Calculations on the D019 Co3Pt(0001) surface (4.1 Å thick) with TASK yield a work function of 4.61 eV. With HSE06, we obtain for the (10-10) surface of TiMoC2 (space group R-3m) (3.5 Å film) a work function of 3.76 eV. Calculations on the Pt5Cu(110) surface (space group P4/mmm, #123) (7.8 Å thick) with PBEsol yield a work function of 5.64 eV. With PBEsol, we obtain for a (100) thin film of MgRuGa (thickness ≈ 10 Å, indices referred to the ordered cell, In substituted for the outermost Ga) a work function of 4.17 eV.